| crystal | theory | remark | electronic reaction energy [eV] | reaction free energy with each gas at 1 bar (200 °C) [eV] | reaction free energy with each gas at 1 bar (300 °C) [eV] | reaction free energy with each gas at 1 bar (400 °C) [eV] |
|---|---|---|---|---|---|---|
| reaction Ru(CH3)Cp(CO)2(g) + 6 HCOOH(g) → Ru(s) + 14 CO(g) + 10 H2(g) | r2SCAN+rVV10//rev-vdW-DF2 | this method missed its lab check, putting depositions too far uphill | 17.67 | 3.79 | 1.45 | -0.89 |
| reaction 3 MoO2F2(g) + 2 CH3CH2I(g) → Mo(s) + 2 MoOF3(g) + 4 CO(g) + 5 H2(g) + 2 I(g) | optB88-vdW//rev-vdW-DF2 | this method missed its lab check, putting depositions too far uphill | 12.01 | 5.78 | 4.71 | 3.63 |